Computed values

Within BEEF-vdW, ZrAuCuIn (space group F-43m) is found to have a density of states within about 0.2 eV of the Fermi level of 0.393 states/eV per atom, a mean Fermi velocity of 6.040 10⁵ m/s, a Drude plasma energy (mean over directions) of 4.749 eV and a resistivity times mean free path, ρλ (mean over directions) of 14.37 10⁻¹⁶ Ω m².

Within r2SCAN meta-GGA, Zr<sub>3</sub>RuZn<sub>2</sub> (space group P4/mmm) is found to have a density of states within about 0.2 eV of the Fermi level of 0.366 states/eV per atom.

L12 Pt3Ag (space group Pm-3m) (+1.6% uniaxial strain along [001], other dimensions held) was studied in v2-sregTM (remark: doubtful), where its density of states within about 0.2 eV of the Fermi level equals 0.937 states/eV per atom.

LaEuPo<sub>2</sub> (space group P4/mmm) ([001], [100] shear strain component = +0.75%) was studied in PBEsol+SOC, where its density of states within about 0.2 eV of the Fermi level equals 0.683 states/eV per atom, its largest spin moment on one atom equals 6.589 μB and its largest orbital moment on one atom, in size equals 0.137 μB.

YTi<sub>2</sub>Rh<sub>3</sub> (space group P4/mmm) (using the YHf<sub>2</sub>Rh<sub>3</sub> cell parameters) was studied in r²SCAN+SOC, where its density of states within about 0.2 eV of the Fermi level equals 0.815 states/eV per atom.

AgNi<sub>5</sub> (space group Pmmm) was studied in BEEF-vdW, where its density of states within about 0.2 eV of the Fermi level equals 1.594 states/eV per atom, its spin polarisation near the Fermi level equals -78.73 % and its largest spin moment on one atom equals 0.672 μB.

L10 VIr (space group P4/mmm) (+1.8% shear strain between [110] and [001]) was studied in PBEsol+D3(BJ)-ATM, where its density of states within about 0.2 eV of the Fermi level equals 1.050 states/eV per atom, its mean Fermi velocity equals 4.619 10⁵ m/s, its energy relative to the unstrained cell equals 2.417 meV/atom and its shear stress equals 3.256 GPa.

Within BEEF-vdW, CaAuLi (space group Imm2) (at p = 3 GPa) is found to have a density of states within about 0.2 eV of the Fermi level of 0.471 states/eV per atom.

Au<sub>2</sub>Al<sub>2</sub>SeTe<sub>3</sub> (space group P3m1) was studied in optB86b-vdW, where its density of states within about 0.2 eV of the Fermi level equals 0.764 states/eV per atom.

Within HSE06 hybrid DFT, InGa<sub>2</sub>Ge (space group Pmmm) (remark: doubtful: the k-mesh, or the interpolation on it, may be too coarse) is found to have a density of states within about 0.2 eV of the Fermi level of 0.393 states/eV per atom and a mean Fermi velocity of 8.909 10⁵ m/s.

Within DFT (PBEsol), Nb3Mn2Fe (space group P4/mmm) is found to have a density of states within about 0.2 eV of the Fermi level of 0.655 states/eV per atom, a spin polarisation near the Fermi level of 44.12 %, a shear modulus (Hill average) of 80.57 GPa, a Young's modulus (Hill average) of 216.7 GPa, an elastic constant C11 of 404.4 GPa and an elastic constant C12 of 140.2 GPa.

Within r²SCAN+rVV10, NbPt2Zn3 (space group P4/mmm) (on the lattice of NbNi2Zn3) is found to have a density of states within about 0.2 eV of the Fermi level of 0.259 states/eV per atom.